DFT results

La<sub>2</sub>OS<sub>2</sub>, (010)-oriented film, ≈8-Å-thick layer with the outermost S substituted by Se, indices in the ordered crystal's lattice basis | HISS | ionization energy 5.55 eV
rhombohedral LaNiSi<sub>2</sub>(11-20) surface (R-3m, rhombohedral), film 5.9 angstroms in thickness | PET-OMat-S (machine-learned potential) | E<sub>surf</sub> 1.19 J/m²
cubic perovskite BaFeO<sub>3</sub>, Cs replacing Ba (CsBa), 1-in-8 replacement | optB88-vdW (remark: doubtful) | DOS within ~0.4 eV of E<sub>F</sub> 0.323 states/eV per atom | spin polarization near E<sub>F</sub> -20.48 %
tetragonal Sc<sub>8</sub>BiSb<sub>5</sub> (I-4, tetragonal) | HSE | DOS within ~0.4 eV of E<sub>F</sub> 0.814 states/eV per atom
orthorhombic Ag<sub>7</sub>In<sub>2</sub>Ga<sub>2</sub>Sn (Cmmm, orthorhombic), Cd replacing Ag (CdAg) (next to 8 Ag and 4 Sn), 1-in-14 replacement | PET-MAD-S 1.6 (machine-learned potential) | substitution energy E<sub>sub</sub> -0.01 eV
orthorhombic AgCu<sub>5</sub>(010) surface (Cmmm, orthorhombic), film 21.9 angstroms in thickness | HISS | workfunction 4.24 eV
tetragonal Pt<sub>2</sub>Ni<sub>3</sub>Al<sub>5</sub>(101) surface (P4/mmm, tetragonal), film 8.7 angstroms in thickness | BEEF-vdW | workfunction 4.46 eV
tetragonal SrPdNiSb<sub>2</sub> (P4/nmm, tetragonal), neutral vacancy on the Ni sublattice (VNi), 30-atom simulation cell, with respect to the elemental phases | r²SCAN | defect formation enthalpy ΔH<sub>f</sub> 0.19 eV